{"formula": "[B(C2O4)(OH)(H2O)](aq)", "case": "tetrahedral, singlet, ligand bound by 2 carboxyl O; ligand, in any protonation state: oxalate", "xc": "ωB97M-V/SMD//B3LYP-D4 with no outer waters", "intrinsic atomic orbital partial charge on boron [e]": 0.99, "intrinsic atomic orbital charge on the oxalate ligand [e]": -1.02, "intrinsic atomic orbital (IAO) charge of the hydroxo ligand [e]": -0.35, "aqua ligand charge (IAO) [e]": 0.38, "IAO charge on the most positive H [e]": 0.473}
{"formula": "[BF3(H2O)](aq)", "case": "tetrahedral coordination, spin singlet", "xc": "ωB97M-V/SMD//B3LYP-D4 with no outer waters", "intrinsic atomic orbital partial charge on boron [e]": 1.15, "mean partial charge per fluorine ligand in the intrinsic atomic orbital basis [e]": -0.50, "aqua ligand charge (IAO) [e]": 0.36, "IAO charge on the most positive H [e]": 0.472}
{"formula": "[B(C2H4NO2)(OH)2](aq)", "case": "tetrahedral, singlet, ligand bound by 1 amine N and 1 carboxyl O; ligand, in any protonation state: glycinate", "xc": "ωB97M-V/SMD//B3LYP-D4 with no outer waters", "intrinsic atomic orbital partial charge on boron [e]": 0.91, "intrinsic atomic orbital charge on the glycinate ligand [e]": -0.12, "average OH ligand charge (IAO) [e]": -0.40, "IAO charge on the most positive H [e]": 0.404}